Simulation summary

Q: What does r²SCAN give for Th2W2O7 in Fd-3m?
A: The largest atom-resolved magnetic moment is 1.42 Bohr magnetons, the magnetisation μ_0M is 0.00 T and the energy of the lowest non-ferromagnetic order relative to the ferromagnetic state is -101 meV per magnetic atom.

Q: What does r²SCAN give for D03 FeCo3?
A: The largest atom-resolved magnetic moment is 2.94 Bohr magnetons, the magnetisation μ_0M is 2.24 T, the absolute DOS spin polarization at E_F is 71 % and the energy of the lowest non-ferromagnetic order relative to the ferromagnetic state is 289.7 meV per magnetic atom.

Q: What does r2SCAN+U+rVV10 give for NiIrCl5 in Immm?
A: The largest atom-resolved magnetic moment is 1.69 Bohr magnetons, the magnetisation μ_0M is 0.02 T, the absolute DOS spin polarization at E_F is 75 % and the energy of the lowest non-ferromagnetic order relative to the ferromagnetic state is -7 meV per magnetic atom.

Task: estimate the r²SCAN result for Ni13Pt2 in P-1.
Answer: largest atom-resolved magnetic moment 0.92 Bohr magnetons, magnetisation μ_0M 0.70 T, absolute DOS spin polarization at E_F 69 % and energy of the lowest non-ferromagnetic order relative to the ferromagnetic state 126 meV per magnetic atom

Q: What does r²SCAN give for cubic Fe2IrBe in No. 216?
A: The largest atom-resolved magnetic moment is 2.86 Bohr magnetons, the magnetisation μ_0M is 1.48 T, the absolute DOS spin polarization at E_F is 51 % and the energy of the lowest non-ferromagnetic order relative to the ferromagnetic state is 52.3 meV per magnetic atom.

Q: What does HSE give for tetragonal CaRu2O5 in No. 136?
A: The largest atom-resolved magnetic moment is 1.12 Bohr magnetons, the magnetisation μ_0M is 0.00 T and the energy of the lowest non-ferromagnetic order relative to the ferromagnetic state is -106 meV per magnetic atom.

Q: What does r2SCAN+U give for monoclinic CuRuO2 in No. 11?
A: The largest atom-resolved magnetic moment is 0.64 Bohr magnetons, the magnetisation μ_0M is 0.00 T and the energy of the lowest non-ferromagnetic order relative to the ferromagnetic state is -1 meV per magnetic atom.

Q: What does r2SCAN+rVV10 give for Sr2RuIO6 in P-1?
A: The largest atom-resolved magnetic moment is 1.35 Bohr magnetons, the magnetisation μ_0M is 0.00 T, the absolute DOS spin polarization at E_F is 0.00 % and the energy of the lowest non-ferromagnetic order relative to the ferromagnetic state is -105 meV per magnetic atom.

Task: estimate the r²SCAN result for LaYIn4 in Imm2 (remark: the magnetic order is undecided).
Answer: largest atom-resolved magnetic moment 0.12 Bohr magnetons, magnetisation μ_0M 0.03 T, absolute DOS spin polarization at E_F 7 % and energy of the lowest non-ferromagnetic order relative to the ferromagnetic state 3 meV per magnetic atom

Task: estimate the r2SCAN+rVV10 result for trigonal Na2NbSe3 in No. 162 (remark: the magnetic order is undecided).
Answer: largest atom-resolved magnetic moment 0.71 Bohr magnetons, magnetisation μ_0M 0.09 T, absolute DOS spin polarization at E_F 100 % and energy of the lowest non-ferromagnetic order relative to the ferromagnetic state 3 meV per magnetic atom

Q: What does r²SCAN give for monoclinic La2MnIrN4 in No. 14?
A: The largest atom-resolved magnetic moment is 1.95 Bohr magnetons, the magnetisation μ_0M is 0.00 T, the absolute DOS spin polarization at E_F is 0.00 % and the energy of the lowest non-ferromagnetic order relative to the ferromagnetic state is -5 meV per magnetic atom.

Q: What does r²SCAN give for orthorhombic TaV2In in No. 65?
A: The largest atom-resolved magnetic moment is 2.24 Bohr magnetons and the magnetisation μ_0M is 0.00 T.

Task: estimate the r²SCAN result for hexagonal Mn4AsPo3 in No. 187.
Answer: largest atom-resolved magnetic moment 4.30 Bohr magnetons, magnetisation μ_0M 0.00 T, absolute DOS spin polarization at E_F 0.00 % and energy of the lowest non-ferromagnetic order relative to the ferromagnetic state -54 meV per magnetic atom

Q: What does r2SCAN+U+rVV10 give for tetragonal TiTaF7 in No. 107?
A: The largest atom-resolved magnetic moment is 0.68 Bohr magnetons, the magnetisation μ_0M is 0.00 T and the energy of the lowest non-ferromagnetic order relative to the ferromagnetic state is -149 meV per magnetic atom.

Q: What does r²SCAN give for orthorhombic YFeSi2 in No. 63?
A: The largest atom-resolved magnetic moment is 2.60 Bohr magnetons, the magnetisation μ_0M is 0.00 T, the absolute DOS spin polarization at E_F is 0.00 % and the energy of the lowest non-ferromagnetic order relative to the ferromagnetic state is -7 meV per magnetic atom.

Q: What does r2SCAN+U give for tetragonal manganic fluoride in No. 88?
A: The largest atom-resolved magnetic moment is 3.30 Bohr magnetons, the magnetisation μ_0M is 0.66 T and the energy of the lowest non-ferromagnetic order relative to the ferromagnetic state is 14 meV per magnetic atom.
As measured, MnF3 (monoclinic, C2/c) has an ordered moment of 4 μB (for Mn, neutron diffraction).

Task: estimate the r2SCAN+rVV10 result for monoclinic Cr2WSe5 in No. 12 (remark: the magnetic order is undecided).
Answer: largest atom-resolved magnetic moment 2.88 Bohr magnetons, magnetisation μ_0M 0.42 T and absolute DOS spin polarization at E_F 20 %

Task: estimate the r2SCAN+U result for triclinic SrMnO2(SO4) in No. 2 (remark: the magnetic order is undecided).
Answer: largest atom-resolved magnetic moment 2.75 Bohr magnetons, magnetisation μ_0M 0.29 T, absolute DOS spin polarization at E_F 98 % and energy of the lowest non-ferromagnetic order relative to the ferromagnetic state 0.0 meV per magnetic atom

Task: estimate the r²SCAN result for Ba2MoN2 in P63/m (remark: the magnetic order is undecided).
Answer: largest atom-resolved magnetic moment 0.03 Bohr magnetons, magnetisation μ_0M 0.02 T and absolute DOS spin polarization at E_F 65 %

Q: What does r2SCAN+U give for triclinic Mn2GeWO6 in No. 2?
A: The largest atom-resolved magnetic moment is 4.18 Bohr magnetons, the magnetisation μ_0M is 0.00 T and the energy of the lowest non-ferromagnetic order relative to the ferromagnetic state is -56 meV per magnetic atom.

Task: estimate the r²SCAN result for CoTe in P63/mmc.
Answer: largest atom-resolved magnetic moment 1.53 Bohr magnetons, magnetisation μ_0M 0.00 T, absolute DOS spin polarization at E_F 0.00 % and energy of the lowest non-ferromagnetic order relative to the ferromagnetic state -9.5 meV per magnetic atom

Task: estimate the r²SCAN result for hexagonal Ba6Hf3TaMoTcO18 in No. 186.
Answer: largest atom-resolved magnetic moment 1.37 Bohr magnetons, magnetisation μ_0M 0.00 T and energy of the lowest non-ferromagnetic order relative to the ferromagnetic state -63 meV per magnetic atom

Task: estimate the r²SCAN result for ThUTc4 in F-43m.
Answer: largest atom-resolved magnetic moment 1.83 Bohr magnetons, magnetisation μ_0M 0.03 T, absolute DOS spin polarization at E_F 32 % and energy of the lowest non-ferromagnetic order relative to the ferromagnetic state 13 meV per magnetic atom

Q: What does r2SCAN+rVV10 give for Ti2VTeSe4 in P-1?
A: The largest atom-resolved magnetic moment is 2.36 Bohr magnetons, the magnetisation μ_0M is 0.00 T, the absolute DOS spin polarization at E_F is 0.00 % and the energy of the lowest non-ferromagnetic order relative to the ferromagnetic state is -13 meV per magnetic atom.

Q: What does r²SCAN give for Sr2La3Fe2Nb2P2N7 in I4/mmm?
A: The largest atom-resolved magnetic moment is 2.68 Bohr magnetons, the magnetisation μ_0M is 0.00 T, the absolute DOS spin polarization at E_F is 0.00 % and the energy of the lowest non-ferromagnetic order relative to the ferromagnetic state is -419.9 meV per magnetic atom.

Q: What does r²SCAN give for hexagonal Hf2Co3Al in No. 194 (remark: the magnetic order is undecided)?
A: The largest atom-resolved magnetic moment is 0.49 Bohr magnetons, the magnetisation μ_0M is 0.00 T, the absolute DOS spin polarization at E_F is 0.00 % and the energy of the lowest non-ferromagnetic order relative to the ferromagnetic state is -1 meV per magnetic atom.

Task: estimate the r2SCAN+rVV10 result for monoclinic AgCo2InTe6 in No. 4 (remark: the magnetic order is undecided).
Answer: largest atom-resolved magnetic moment 1.23 Bohr magnetons, magnetisation μ_0M 0.09 T, absolute DOS spin polarization at E_F 90 % and energy of the lowest non-ferromagnetic order relative to the ferromagnetic state 0.0 meV per magnetic atom

Task: estimate the r²SCAN result for Ni3Cu3Te in C2/m (remark: the magnetic order is undecided).
Answer: largest atom-resolved magnetic moment 0.51 Bohr magnetons, magnetisation μ_0M 0.07 T, absolute DOS spin polarization at E_F 21 % and energy of the lowest non-ferromagnetic order relative to the ferromagnetic state 0.0 meV per magnetic atom

Q: What does r²SCAN give for rhombohedral Cr5C3 in No. 166?
A: The largest atom-resolved magnetic moment is 1.98 Bohr magnetons, the magnetisation μ_0M is 0.00 T and the absolute DOS spin polarization at E_F is 0.00 %.

Q: What does r²SCAN give for tetragonal MnFe2Pd in No. 123?
A: The largest atom-resolved magnetic moment is 3.97 Bohr magnetons, the magnetisation μ_0M is 2.16 T, the absolute DOS spin polarization at E_F is 23 % and the energy of the lowest non-ferromagnetic order relative to the ferromagnetic state is 14 meV per magnetic atom.

Task: estimate the r2SCAN+rVV10 result for Mn3RuGaSb5 in Cmmm.
Answer: largest atom-resolved magnetic moment 3.72 Bohr magnetons, magnetisation μ_0M 0.52 T, absolute DOS spin polarization at E_F 24 % and energy of the lowest non-ferromagnetic order relative to the ferromagnetic state 30 meV per magnetic atom

Q: What does r2SCAN+U give for CuAuCrO5 in Cmc21?
A: The largest atom-resolved magnetic moment is 0.85 Bohr magnetons, the magnetisation μ_0M is 0.00 T and the energy of the lowest non-ferromagnetic order relative to the ferromagnetic state is -16 meV per magnetic atom.